First-principles data

Al$_{6}$As$_{5}$Sb (space group C222, No. 21), neutral As antisite on the Al site (next to 3 As and 1 Sb), supercell size: 24 atoms by DD-PBE0 → computed energy separation between the highest filled and lowest empty states 0.162 eV
β-SeO2 (space group Pmc21), Fe substituting for Se (site 1 of 2), 6.25% Fe by DFT-LDA → computed energy separation between the highest filled and lowest empty states 0.390 eV
FeSi-type ruthenium monosilicide, Re-for-Ru substitution, 1-in-16 replacement by r2SCAN meta-GGA → computed energy separation between the highest filled and lowest empty states 0.000 eV
Ba3CrO5 (space group I4/mcm) by GGA-PBEsol → computed energy separation between the highest filled and lowest empty states 0.231 eV
SrH2PbO2Br2 (space group Cm), N substituting for O (2-fold site), 1 in 16 by r2SCAN meta-GGA → computed energy separation between the highest filled and lowest empty states 1.105 eV
Pb$_{7}$SeTe$_{6}$ (space group I4/mmm, No. 139), neutral Te antisite on the Pb site (site 2 of 4), supercell size: 28 atoms by r2SCAN meta-GGA → computed energy separation between the highest filled and lowest empty states 0.000 eV
InSbTe2 (space group R3m) by MS1 → computed energy separation between the highest filled and lowest empty states 0.000 eV
Pb$_{2}$SnSSe$_{2}$ (space group P$\bar{3}$m1, No. 164), Ag-for-Sn substitution, 1-in-4 replacement by AM05 → computed energy separation between the highest filled and lowest empty states 0.000 eV
Pd$_{2}$Te$_{3}$Se (space group P2$_{1}$, No. 4), neutral missing Pd atom (next to 2 Se and 4 Te), supercell size: 24 atoms by vdW-DF3-opt2 → computed energy separation between the highest filled and lowest empty states 0.000 eV
MgMoN2 (space group P63/mmc), La substituting for Mo, 1 in 8 by GGA-PBEsol → computed energy separation between the highest filled and lowest empty states 0.000 eV
Ag$_{2}$FeSnS$_{4}$ (space group Fmm2, No. 42), Ge-for-Sn substitution, 1-in-4 replacement by GGA-PBEsol → computed energy separation between the highest filled and lowest empty states 0.052 eV
TiMnPtAl (space group F$\bar{4}$3m, No. 216), Ir-for-Pt substitution, 1-in-8 replacement by mTASK (remark: doubtful: the moment doesn't fit the electron count, so bands are partly filled on this k-mesh) → computed energy separation between the highest filled and lowest empty states 0.000 eV